Computed values

LDA predicts that V_P× (next to 1 Al and 3 Ga) in GaAl₂P₃ [P3m1] (24-atom supercell, referenced to the pure elements) (remark: doubtful) has a defect formation enthalpy ΔHf of 3.36 eV.
HSE06 gives Y₄Ni₆TlInGe₈ [I4̄2m] a volume per atom of 17.2 Å^3/atom.
MACE-MPA-0 (machine-learned potential) gives V_As× in RbMnAs [P4/nmm] (24-atom supercell, referenced to the pure elements) a defect formation enthalpy ΔHf of 2.81 eV.
HSE06 gives the (11-20) surface of HfWSi2C4 [P3m1] (8.0 Å film) a calculated direct gap Eg,dir of 0.687 eV.